Calculated properties

Calculations on a neutral nitrogen vacancy defect (site 1 of 8) in Sc2In3Ga3N8 in Cm, No. 8 (32-atom cell) with HSE06 yield a calculated widest gap near the Fermi level of 2.046 eV and a calculated gap between filled and empty levels of 0.000 eV.
Calculations on the (001) facet of rock salt thorium mononitride (15.4 Å film) with PBEsol yield a density of states within about 0.2 eV of the Fermi level of 0.459 states/eV per atom.